Computed values

Experiment gives bulk V2O5 (Pmmn) a band gap of 2.23 eV. Within HSE06+D3, a two-dimensional (2D) nanosheet of divanadium pentoxide (V₂O₅) in C2/m (thickness of 2 layers) is found to have a calculated energy band gap of 3.6 eV.
The (100) facet of Co-Ni-Cu compound CoNi₄Cu₅ in C2/m (slab thickness = 6.2 Å) was studied in DFT-PBEsol, where its surface formation energy equals 2.3 J m-2.
Neutral antisite Mo on the S sublattice (site 3 of 6) in TaMoS₃Se in P3m1 (supercell of 36 atoms) was studied in r²SCAN-L, where its near-Fermi-level density of states (DOS, window half-width ≈ 0.4 eV) equals 0.396 states/eV per atom.
Within MGGAC, Pb substituting for Ru (site 1 of 2) in Ru2Si in Pnma (6.25% Pb) is found to have a near-Fermi-level density of states (DOS, window half-width ≈ 0.4 eV) of 0.692 states/eV per atom.
Within MACE-MPA-0 (machine-learned potential), the (100) surface of CaSc2Zn9 in C2/m (4.3 Å film) is found to have a surface formation energy of 1.1 J m-2.
A sheet of Li2PdBr6 in P-31m (4 layers) was studied in r²SCAN+D3(BJ), where its cleavage energy equals 0.2 J m-2.
Within DFT-r2SCAN, ordered CaIrGa₀.₅Al₀.₅ in C2/c is found to have a ΔH_f of -0.7 eV per atom.
The (100) facet of Rb₂RuCl₅Br in I4mm (slab thickness = 3.5 Å) was studied in DFT-r2SCAN, where its valence band maximum below the vacuum level equals 6.0 eV.